orthorhombic Fe2CoNi3 [No. 65] by r²SCAN+rVV10 -> density of states within about 0.2 eV of the Fermi level 0.501 states/eV per atom, spin polarisation near the Fermi level -47.67 %, largest spin moment on one atom 3.071 μB
orthorhombic PuI3 [No. 63] by rVV10 (remark: doubtful) -> density of states within about 0.2 eV of the Fermi level 1.394 states/eV per atom, spin polarisation near the Fermi level 99.99 %